Simulation summary

InMg₂PO₂ in I4/mmm
functional: DFT (PBEsol)
density of states within about 0.2 eV of the Fermi energy: 0.121 states/eV per atom

AlCu in R-3m
functional: DFT (PBE)
density of states within about 0.2 eV of the Fermi energy: 0.310 states/eV per atom
average vF: 9.495 10⁵ m/s

ZnFe₄B₄Si in Cmmm, nonmagnetic calculation
functional: LAK
density of states within about 0.2 eV of the Fermi energy: 0.521 states/eV per atom

TaFeCaSrO₆ in F4̄3m
functional: DFT-LDA
density of states within about 0.2 eV of the Fermi energy: 0.334 states/eV per atom
spin polarization near EF: 2.50 %
highest spin magnetic moment among all atomic sites: 3.515 μ_B

PtSSe in P3̄m1
functional: PBE+D3(BJ)
remark: doubtful
density of states within about 0.2 eV of the Fermi energy: 0.170 states/eV per atom

InSn in Cmme, at 1.5 GPa
functional: r2SCAN meta-GGA
density of states within about 0.2 eV of the Fermi energy: 0.439 states/eV per atom
average vF: 11.17 10⁵ m/s

L12 Pt₃Ti in Pm3̄m
functional: r2SCAN meta-GGA
remark: doubtful
density of states within about 0.2 eV of the Fermi energy: 0.385 states/eV per atom
average vF: 2.657 10⁵ m/s

MoTa₂Si₆ in C222
functional: r2SCAN meta-GGA
density of states within about 0.2 eV of the Fermi energy: 0.269 states/eV per atom

NiPtFeRe in Pmmm
functional: DFT (PBE)
remark: not the ground state
density of states within about 0.2 eV of the Fermi energy: 1.256 states/eV per atom
average vF: 2.629 10⁵ m/s
spin polarization near EF: 9.44 %
highest spin magnetic moment among all atomic sites: 2.074 μ_B

AlV in P4/mmm
functional: WC
density of states within about 0.2 eV of the Fermi energy: 0.723 states/eV per atom
average vF: 3.576 10⁵ m/s

AlGaTi₆C₂ in P4/mmm
functional: r2SCAN meta-GGA
density of states within about 0.2 eV of the Fermi energy: 0.562 states/eV per atom

AgAsSe₂ in R3̄m, at 1.5 GPa
functional: DFT (PBEsol)
density of states within about 0.2 eV of the Fermi energy: 0.165 states/eV per atom
average vF: 5.270 10⁵ m/s